Crystal & Symmetry & Functional & Computed difference between the minimum direct gap and the fundamental gap with the TASK functional [eV] \\
\hline
boric oxide (B2O3) & #43 & TASK & 0.17 \\
RaSrSnO4 & Aem2 & TASK & 0.04 \\
IrNaS2 & #166 & TASK & 0.08 \\
BrCl3Na2 & #12 & TASK & 0.06 \\
AcInO4Sr & #12 & TASK & 0.00 \\
BaCdO2 & #62 & TASK & 0.08 \\
HgLi2S2 & #139 & TASK & 0.11 \\
tetragonal LiO2Y & - & TASK & 0.04 \\